We ran RPBE ΔSCF on r2SCAN+rVV10 geometries on a C atom (bonded to 3 H and Si; C-Si 1.86 Å; one of 4 alike) of intact adsorbed SiMe3(NHSiMe3) on (0001) face of ruthenium with 25% of its hcp hollows filled by oxygen in a 2×2 superstructure (coverage 0.99 × 10¹⁴ cm⁻²) (remark: its lab check passed, but had no case like this; the hole is probably overscreened in this small cell) and found that its core-level C 1s binding energy (from the Fermi level, calibrated to one measured line) is 284.22 eV. We ran PBEsol + Boltzmann transport with a constant mean free path on Pd5ZnSe (space group P4/mmm) (r2SCAN structure) (remark: not checked against measurements) and found that its transverse orbital magnetoresistance Δρ/ρ (averaged over three axes, with field times mean free path at 100 T nm) is 1.8 %, its transverse orbital magnetoresistance Δρ/ρ (averaged over three axes, with field times mean free path at 1000 T nm) is 56 %, its longitudinal orbital magnetoresistance Δρ/ρ (averaged over three axes, with field times mean free path at 100 T nm) is 0.72 % and its longitudinal orbital magnetoresistance Δρ/ρ (averaged over three axes, with field times mean free path at 1000 T nm) is 14 %. We ran r2SCAN+rVV10 on a slab model of the monoclinic HfO2 (001) surface (P21/c, free-standing, 7 cation layers) (clean slab) (remark: not checked against measurements) and found that its mean bond length of O bound to 2 cations (at the surface) is 2.03 Å, its mean Bader charge of O bound to 2 cations (at the surface) is -1.28 e, its mean bond length of O bound to 3 cations (at the surface) is 2.04 Å, its mean Bader charge of O bound to 3 cations (at the surface) is -1.27 e, its mean bond length of O bound to 4 cations (at the surface) is 2.23 Å and its mean Bader charge of O bound to 4 cations (at the surface) is -1.36 e. We ran B2GP-PLYP-D3(BJ)//ωB97X-D3(BJ) on the gas-phase dissociative electron attachment e⁻ + GeMe2(vinyl) → GeMe2 + C2H3⁻ (remark: not checked against measurements; a structure keeps a stray imaginary mode) and found that its thermochemical threshold energy at 0 K is 1.90 eV. We ran RPBE//r2SCAN+rVV10 on initially bare bixbyite Y2O3(111), after adsorbing 9.3 HF per nm² (1.94 nm² cell) (remark: a rebuilt layer, which a real surface needn't reach) and found that its shift of the vacuum level from the unmodified surface (against the potential deep in the slab) is -0.22 eV. When ion-pair production in the gas phase (e + Ir(O)H → IrH⁺ + O⁻ + e) is calculated with PBE0-D3(BJ)//ωB97X-D3(BJ) (remark: not checked against measurements), the thermochemical threshold energy at 0 K is 12.06 eV. We ran HSE06-D3(BJ)//r2SCAN+rVV10 on the reaction SiH3Cl → SiH3* + Cl* on amorphous SiO2 after drying, with exposed, strained Si and a free OH coverage of 1.4 per nm² (cell footprint 1.45 nm²) (remark: r2SCAN+rVV10 missed its lab check on barriers; one patch of a glass that a learned potential made; the slab has a lower form) and found that its activation barrier (from the adsorbed state) is 0.61 eV and its transition-state energy (relative to the separated reactants) is 0.06 eV. When initially bare amorphous InGaZnO4, after replacing 0.9 O per nm² by 2 Cl each (1.16 nm² cell) is calculated with r2SCAN+rVV10 (remark: from a provisional projection; one patch of a glass that a learned potential made), the mean Cl-Zn ICOHP (added Cl bonded to 3 Zn) is -1.28 eV and the mean Cl-Zn bond order ICOBI (added Cl bonded to 3 Zn) is 0.18. We ran ωB97M-V/SMD//B3LYP-D4 on the aqueous cleavage of the Ge-Si bond of Ge(SiH3)(OH)2-SiH3 (a cluster model of SiGe) by HF (3 further explicit waters, etchant at 1 mol/L, associative path) (remark: this method missed its lab check) and found that its Gibbs energy of the reactant complex relative to the separated reactants (25 °C) is 15.0 kJ/mol, its Gibbs energy of the first intermediate relative to the separated reactants (adduct, 25 °C) is 54.1 kJ/mol, its Gibbs energy of the second transition state relative to the separated reactants (Ge-Si breaks, 25 °C) is 148.5 kJ/mol, its Gibbs energy of the second intermediate relative to the separated reactants (with the bond broken and a new group on the center, 25 °C) is 141.9 kJ/mol and its Gibbs energy of the product complex relative to the separated reactants (25 °C) is -25.0 kJ/mol. When an N atom (in C2H6N; bonded to 2 C, and to 2 Ir of the surface) of the adsorbed product of the step Hf(NMe2)4 → Hf(NMe2)3* + NMe2* on clean Ir(111) (coverage 0.98 × 10¹⁴ cm⁻²) is calculated with RPBE ΔSCF on r2SCAN+rVV10 geometries (remark: its lab check passed, but had no case like this; the product may have lower forms), the core-level N 1s binding energy (from the Fermi level, calibrated to one measured line) is 398.73 eV. We ran transition-state theory on optB88-vdW//r2SCAN+rVV10 on the reaction O-H* + WF6 → O-WF5* + HF on OH-terminated amorphous Al2O3 (7.2 OH nm⁻²) (in-plane cell area 1.11 nm², pressure of the gas 10 Pa) (remark: r2SCAN+rVV10 missed its lab check on sticking probabilities; a higher saddle may lie on the way; includes a surface proton's move; one patch of a glass that a learned potential made; other bonds change too; the slab has a lower form) and found that its log10 of the net rate per site in s⁻¹, ignoring competing reactions (150 °C) is 2.2, its log10 of the net rate per site in s⁻¹, ignoring competing reactions (250 °C) is 3.9, its log10 of the net rate per site in s⁻¹, ignoring competing reactions (350 °C) is 3.6 and its log10 of the net rate per site in s⁻¹, ignoring competing reactions (450 °C) is 3.1. When interstitial oxygen in amorphous indium gallium zinc oxide (In:Ga:Zn = 2:1:3) (site-averaged) is calculated with hybrid DFT (HSE06) (remark: a learned potential made the glass; not checked against measurements, and a related check on crystals missed; the RPA puts such levels lower in energy), the transition level below conduction band (0/-2) is 0.75 eV.